* monoclinic K2Na2AcO4 in C2/m: hybrid DFT (HSE06) largest absolute integrated magnetization in any O atomic sphere 0.44 Bohr magnetons
* monoclinic KMn2InBr6 in C2/c: r2SCAN+U+rVV10 potassium 3p occupation number per atom 6.0, centroid of the occupied K 3p PDOS (E_VBM = 0) -13.14 eV, manganese 3d occupation number per atom 5.2, centroid of the occupied Mn 3d PDOS (E_VBM = 0) -4.02 eV, indium 5s occupation number per atom 1.9, centroid of the occupied In 5s PDOS (E_VBM = 0) -2.20 eV
* trigonal La3MgCo8 in P3m1: DFT (r2SCAN) average Bader volume per La atom 20.1 Å^3, average Bader volume per Mg atom 6.3 Å^3, average Bader volume per Co atom 16.2 Å^3
* rhombohedral cobalt monoxide in R-3m: r2SCAN+U net spin moment 0.00 μB per atom
* tetragonal SrAgGa2Al in I-4m2: DFT (r2SCAN) optical absorption per unit volume of a small spherical particle in water between 400 and 700 nm 14 μm²/μm³, optical absorption per unit volume of a small spherical particle in water between 700 and 1350 nm 8.6 μm²/μm³
* Rb5Hf2F13 in C2/m: DFT (r2SCAN) electric field gradient Vzz at Hf 13.3 ×10²¹ V/m², quadrupole asymmetry parameter for hafnium 0.85, magnitude of CQ(Hf) 1085 MHz, frequency of the uppermost Hf NQR line 215 MHz
* tetragonal AgHgInF6 in P42nm: DFT (r2SCAN) silver 4d occupation number per atom 9.9, centroid of the occupied Ag 4d PDOS (E_VBM = 0) -0.73 eV, mercury 5d occupation number per atom 9.9, centroid of the occupied Hg 5d PDOS (E_VBM = 0) -5.33 eV, indium 5s occupation number per atom 0.4, centroid of the occupied In 5s PDOS (E_VBM = 0) -6.68 eV
* cubic AuSb in Fm-3m: DFT (r2SCAN) bare Drude plasma energy 9.93 eV, energy of the lowest-lying plasmon 9.61 eV, −ε1/ε2 at 633 nm 1.3, opaque-surface solar absorptance α_sol 16 %, T_vis of a 10 nm film 17 %, average interband ε₂ between 800 and 2500 nm 24